With transition-state theory on HSE06-D3(BJ)//r²SCAN+rVV10 with a ωB97M-V cluster correction, we obtain for the etch step Cl2(g) → Cl (on the site's neighbour Si) + Cl (on the site's own Si), with the surface's Si-Si parted (the first reaction of Cl2 near the Si-Si back bond of (*O)(*Si)(*SiCl)SiCl; O inserted in one of its back bonds) on (2×1)-reconstructed Si(100) surface with each dimer atom capped by a single Cl (1.18 nm² supercell) (remark: r2SCAN+rVV10 missed its lab check on barriers; another bond may react more easily) a log₁₀ of the barrier-crossing rate (s⁻¹ per free site) from the gas phase at 25 °C and 1 Torr of -12.2, a log₁₀ of the barrier-crossing rate (s⁻¹ per free site) from the gas phase at 250 °C and 1 Torr of -5.9, a log₁₀ of the barrier-crossing rate (s⁻¹ per free site) from the gas phase at 600 °C and 1 Torr of -2.4, a log₁₀ of the surface reaction rate constant k (s⁻¹) from the adsorbed state at 25 °C of -5.2 and a log₁₀ of the surface reaction rate constant k (s⁻¹) from the adsorbed state at 250 °C of 2.1. With PBEsol on HSE06 geometries, we obtain for the Be_B–V_N pair in h-boron nitride (at the measured lattice, charge +1, spin 1/2, about Cs symmetry, nucleus: B with 3 N at 1.42 to 1.45 Å, 2.53 Å from the atom with the most spin) (remark: this charge is never the stable one) an isotropic hyperfine parameter a for ¹¹B of 26.7 MHz, a dipolar hyperfine coupling T of ¹¹B (A∥ = a_iso + 2T) of 1.52 MHz, a CQ(¹¹B) of 3.40 MHz and a N↑ − N↓ in the atom's Voronoi cell of 0.007 electrons. Calculations on interstitial H near the interface of Si2N2O on Si(001) (5.6 Å into the Si from interface 1, bonded to 2 Si at charge +1, bonded to 1 Si at charge -1) with HISS (remark: one site in one model; its depth differs with its charge; the same calculation in HSE06 missed its lab check) yield a U_eff (q = 0) of -0.23 eV. With HSE06-D3(BJ)//r²SCAN+rVV10, we obtain for the reaction Zr(CF3COO)* + F* + CF3COOH(g) → Zr(CF3COO)2* + HF(g) at the added Zr atom (originally bonded to 6 F) on β-ZrF₄(100) with one extra ZrF₄ unit (surface unit cell of 1.54 nm²) (remark: not checked against measurements) a reaction energy ΔE for taking up the ligand of -0.38 eV. Calculations on the reaction H2S → SH* + H* (dissociative adsorption) on adsorbate-free rutile TiO₂(110) (surface cell area 1.15 nm²) with r²SCAN+rVV10 (remark: sensitive to the slab's thickness) yield a net charge of the reacting Ti atom from Bader analysis of the transition state of 2.32 e, a net charge of the reacting O atom from Bader analysis of the transition state of -1.12 e, a net charge of the reacting S atom from Bader analysis of the transition state of -0.31 e and a net charge of the reacting H atom from Bader analysis of the transition state of 0.40 e. Calculations on one impact of a neutral 50 eV Ar atom on Mo(110) surface with θ_O = 0.5 ML in threefold hollow sites and (2×1) order (incident at 30° from the normal, on a line that passes 0.18 Å from Mo at the top and 1.82 Å from O 1.1 Å above the top, slab at 0 K, depths below the host's highest atom, negative above it) with r²SCAN molecular dynamics (remark: one trajectory, not a mean) yield a shortest projectile–atom distance in the 24.7 fs snapshot of 1.36 Å, a shortest projectile–atom distance in the 35.4 fs snapshot of 2.26 Å, a shortest projectile–atom distance in the 45.3 fs snapshot of 2.84 Å, a shortest projectile–atom distance in the 54 fs snapshot of 3.26 Å, a shortest projectile–atom distance in the 62.6 fs snapshot of 3.68 Å and a shortest projectile–atom distance in the 71.2 fs snapshot of 3.95 Å. With HSE06 on r²SCAN geometries, we obtain for a Ga atom (bonded to 4 O; 3.26 Å from the defect) at interstitial H (charge -1; as H on metal; nearest metals Ga at 1.5 Å, Ga at 3.0 Å, Ga at 3.0 Å, Ga at 3.2 Å and Ga at 3.3 Å) in In-Ga-O in the amorphous phase (In:Ga at. ratio 1:5) (remark: such values missed their lab check; a learned potential made the glass; usually not the lowest form at this charge) a nuclear quadrupole coupling constant C_Q of ⁷¹Ga of -12.9 MHz. With PBEsol, we obtain for an ordered alloy with Ge on 1 of 8 In sites in InP [F-43m] (neutral In7GeP8 cell of symmetry F-43m, in shear on (111) along [11-2], other stresses relaxed) a Cauchy shear stress at 21% shear strain of 2.59 GPa, a Cauchy shear stress at 24.5% shear strain of 2.83 GPa, a Cauchy shear stress at 28% shear strain of 3.01 GPa, a Cauchy shear stress at 31.5% shear strain of 3.10 GPa, a Cauchy shear stress at 35% shear strain of 3.09 GPa and a Cauchy shear stress at 38.5% shear strain of 2.85 GPa.